crystal & symmetry & system & functional & remark & result \\
\hline
Lu3AlN & Pm-3m, no. 221 & - & GGA-PBEsol & - & reflectivity R(λ = 589 nm) 58.04 %; real part of the complex refractive index at 589 nm 4.513; real part of the complex refractive index at 193 nm 1.433; k at 193 nm 1.657 \\
CaCuCl4 & I4/mcm, no. 140 & - & GGA-PBEsol & - & reflectivity R(λ = 589 nm) 12.20 %; real part of the complex refractive index at 589 nm 1.905; k at 589 nm 0.489; real part of the complex refractive index at 193 nm 2.510; k at 193 nm 1.092 \\
HfZr3Ti2N4 & Cm, no. 8 & - & GGA-PBEsol & - & reflectivity R(λ = 589 nm) 50.48 %; real part of the complex refractive index at 589 nm 2.820; k at 589 nm 2.861; real part of the complex refractive index at 193 nm 2.038; k at 193 nm 1.824 \\
VMoPt4 & Pmmm, no. 47 & - & GGA-PBEsol & - & reflectivity R(λ = 589 nm) 66.12 %; real part of the complex refractive index at 589 nm 5.054; k at 589 nm 4.797; real part of the complex refractive index at 193 nm 1.173; k at 193 nm 2.061 \\
cubic Laves phase NbCo2 & - & - & r²SCAN & doubtful: two programs disagree under PBEsol & reflectivity R(λ = 589 nm) 59.93 %; k at 589 nm 3.660; k at 193 nm 2.628 \\
Tl3AgH4 & Imm2, no. 44 & - & GGA-PBEsol & - & reflectivity R(λ = 589 nm) 53.32 %; real part of the complex refractive index at 589 nm 4.215; k at 589 nm 2.987; real part of the complex refractive index at 193 nm 0.927; k at 193 nm 1.770 \\
BaSr3SnS5 & Cm, no. 8 & - & r²SCAN & doubtful & reflectivity R(λ = 589 nm) 28.24 %; real part of the complex refractive index at 589 nm 1.875; k at 589 nm 1.478 \\
Li4Rh2AlGa & P-4m2 & - & LAK & - & reflectivity R(λ = 589 nm) 67.19 %; real part of the complex refractive index at 589 nm 1.724; k at 193 nm 1.139 \\
BaCoS2O8 & C2/m, no. 12 & - & TM & - & reflectivity R(λ = 589 nm) 7.622 %; real part of the complex refractive index at 589 nm 1.763; k at 589 nm 0.005; real part of the complex refractive index at 193 nm 2.104; k at 193 nm 0.196 \\
Hf3ZrO8 & Pm, no. 6 & - & HSE06+BSE & - & reflectivity R(λ = 589 nm) 17.20 %; real part of the complex refractive index at 589 nm 2.417 \\
Nb6AlGaC2 & Amm2, no. 38 & - & r²SCAN & - & reflectivity R(λ = 589 nm) 52.89 %; real part of the complex refractive index at 589 nm 3.522; real part of the complex refractive index at 193 nm 1.985; k at 193 nm 2.199 \\
TaSn3S6Se2 & Pm, no. 6 & - & rev-vdW-DF2 & - & reflectivity R(λ = 589 nm) 30.04 %; real part of the complex refractive index at 589 nm 3.029; k at 589 nm 1.043; real part of the complex refractive index at 193 nm 1.905; k at 193 nm 2.502 \\
ScHf2B6 & P-31m, no. 162 & tungsten replacing hafnium, 1 in every 12 substituted & GGA-PBEsol & doubtful & reflectivity R(λ = 589 nm) 47.95 %; k at 589 nm 2.443 \\
stannite Cu2CdGeSe4 & - & - & SCAN+rVV10 & - & reflectivity R(λ = 589 nm) 25.45 %; real part of the complex refractive index at 589 nm 2.705; k at 589 nm 0.887; real part of the complex refractive index at 193 nm 2.110; k at 193 nm 1.789 \\
TaTiPtAl3 & P6_3mc, no. 186 & - & r²SCAN & - & reflectivity R(λ = 589 nm) 53.03 %; real part of the complex refractive index at 589 nm 3.508; k at 589 nm 3.091; real part of the complex refractive index at 193 nm 2.028; k at 193 nm 2.661 \\
SrRu2O6 & P-31m, no. 162 & aluminum replacing oxygen, with 16.7% aluminum & HLE17 & - & reflectivity R(λ = 589 nm) 27.35 %; real part of the complex refractive index at 589 nm 1.536; k at 589 nm 1.423; real part of the complex refractive index at 193 nm 1.610; k at 193 nm 1.024 \\